* orthorhombic Ag₅Al (space group Pmmn, orthorhombic): r²SCAN Im ε_inter at ħω = 0.5 eV 82, Im ε_inter at ħω = 0.75 eV 33, Im ε_inter at ħω = 1 eV 16, Im ε_inter at ħω = 1.25 eV 8.4, Im ε_inter at ħω = 1.5 eV 5.0, Im ε_inter at ħω = 2 eV 3.7
* monoclinic SrGeAs₂ (space group C2/c, monoclinic): HSE06 theoretical Eg (direct) 1.13 eV, theoretical band gap including spin-orbit coupling 1.05 eV